Formula & Symmetry & Case & Theory & Remark & Result & lab value \\
\hline
BaCa2PbO & P4/mmm & +1% isotropic strain within the (100) plane & GGA-PBE & - & average volume per atom 27.7 A^3/atom & - \\
CsZnMnF6 & Imma & - & PBE+U & - & formation energy per atom -2.85 eV atom⁻¹ & - \\
PtCo2NiB4 & Pm & - & MACE-MPA-0 (machine-learned potential) & without LO-TO splitting & top zone-centre optical mode 649 cm-1 & - \\
PbGe2Te3 & P-3m1 & +0.5% isotropic strain within the (0001) plane & GGA-PBEsol & - & average volume per atom 28.4 A^3/atom & - \\
1T-titanium diselenide & P-3m1 & under 1 GPa & PBE+D3(BJ) & without LO-TO splitting & top zone-centre optical mode 319 cm-1 & - \\
Si2GeC & P6_3mc & - & GFN1-xTB (tight binding) & - & average volume per atom 16.6 A^3/atom & - \\
vanadium pentasulfide & Cmmm & Cmmm starting structure & GGA-PBE & - & N(E) within ~0.2 eV of EF 0.517 states/eV per atom; spin polarization near EF 14.59 %; maximum atom-resolved spin moment 0.634 μ_B & - \\
tungsten disulfide & P6_3/mmc & +4.5% isotropic strain within the (0001) plane & DFT-LDA & - & calculated lowest direct band-gap energy E_dir 1.302 eV & unstrained WS2 (P63/mmc): smallest direct gap = 2.0 eV (300 K, A exciton transition energy, exciton binding not added) \\
Ge3Hf3N8 & P-6 & -3% isotropic strain within the (0001) plane & GGA-PBE & - & conduction-band effective mass 0.31 m_e & - \\
alumina & R-3 & uniaxial [0001] strain of +1% & PBE+D3(BJ) & - & εs 9.7 & unstrained Al2O3 (α (corundum), R-3c): static permittivity = 9.6 (298 K, 99% Al2O3 ceramic) \\
V2WMoS8 & P-6m2 & +1.5% biaxial strain in the (0001) plane & DFT-LDA & doubtful & average volume per atom 16.7 A^3/atom & - \\
Ta2MoHg & Fm-3m & - & PET-OMat-S (machine-learned potential) & - & formation energy per atom 0.33 eV atom⁻¹ & - \\
Ge2Sc2Te5 & P-3m1 & +2% uniaxial strain along [1-100] & optB86b-vdW & doubtful & conduction-band effective mass 0.48 m_e & - \\
TaNbP4 & Cm & uniaxial [100] strain of -0.75% & PET-OMat-S (machine-learned potential) & - & strain-induced change in total energy 0.682 meV/atom; longitudinal stress in uniaxial tension (+) or compression (−) -1.791 GPa & - \\
gallium nitride & - & -1% isotropic strain within the (0001) plane & GGA-PBE & - & mean high-frequency relative permittivity 5.703; n_avg (long-wavelength limit, mean over directions) 2.388 & unstrained GaN (P63mc): refractive index = 2.32 (at 1550 nm); unstrained GaN (wurtzite, P63mc): electronic permittivity = 5.35 (high-frequency) \\
niobium phosphide & I4_1md & +1.6% biaxial strain in (001), no Poisson relaxation & PET-OMAD-S (machine-learned potential) & - & strain-induced change in total energy 10.64 meV/atom; average of the two in-plane principal stresses (tension taken as positive) 6.622 GPa & - \\
iridium & - & - & vdW-DF-C09 & - & K0 365 GPa & bulk modulus = 355 GPa (fcc, 300 K) \\
Sc3InN4 & P4/mmm & uniaxial [100] strain of -1% & PET-MAD-S 1.6 (machine-learned potential) & - & frequency of the lowest Γ-point optical mode (negative values denote imaginary frequencies) 129.3 cm-1 & - \\
RbMnTe2 & I-4m2 & - & GGA-PBE & - & average volume per atom 35.3 A^3/atom & - \\
LaGeGa & I-4m2 & - & DFT-LDA & - & formation energy per atom -0.78 eV atom⁻¹ & - \\
orthorhombic Sb2Se3 & Pnma & -0.75% biaxial strain in the (100) plane & r²SCAN+D3(BJ) & - & longest Sb bond length in the first coordination shell 2.992 Å; (100) out-of-plane strain 0.756 % & - \\
Ti3Zn & Pmm2 & +0.75% biaxial strain in the (001) plane & PET-OMat-S (machine-learned potential) & - & average volume per atom 16.6 A^3/atom & - \\
Ti3FeSi4 & R3 & - & GGA-PBE & - & formation energy per atom -0.47 eV atom⁻¹ & - \\
NbV2MoSe6 & R3 & - & GGA-PBE & doubtful & N(E) within ~0.2 eV of EF 0.643 states/eV per atom; spin polarization near EF 13.74 %; maximum atom-resolved spin moment 1.564 μ_B & - \\